DFT results

r2SCAN+rVV10 gives RbHS3 (P2_1) an elastic constant (C44) of 3.4 GPa, an elastic constant (C55) of 7.4 GPa, an elastic constant (C66) of 7.9 GPa, an elastic constant (C15) of 3.3 GPa, an elastic constant (C25) of 2.1 GPa and an elastic constant (C35) of -2.0 GPa.
r²SCAN predicts that TaWC (P3m1) has a colour CIELAB (L*) of 77, a colour CIELAB (a*) of 1, a colour CIELAB (b*) of 4 and a colour CIELAB (C*) of 4.